First-principles data

ωB97M-V//r2SCAN+rVV10 gives benzaldehyde adsorbed on α-cristobalite SiO2(101) with 2.4 OSiMe3 and 2.4 OH per nm² (coverage 0.61 per nm², reacted: C8H9O (with CH3 from the surface, on Si)) (remark: not checked against measurements; one of several forms of this termination; other products may be lower) an adsorption energy with surface reaction, referenced to the gas-phase molecule (exothermic negative) of -2.19 eV.